compound; symmetry; method; remark; CaCuTeF–CaAgTeF mixing energy (P4/nmm endmembers as reference) [meV per atom]
Ca₂CuAgTe₂F₂; P4̄m2; PBEsol+D3; doubtful: it includes the strain energy of another functional's geometry; 1.284
Ca₄CuAg₃Te₄F₄; I4̄2m; SOGGA; doubtful: it includes the strain energy of another functional's geometry; 10.22
Ca4Cu3AgTe4F4; I-42m; LAK; doubtful: it includes the strain energy of another functional's geometry; 14.96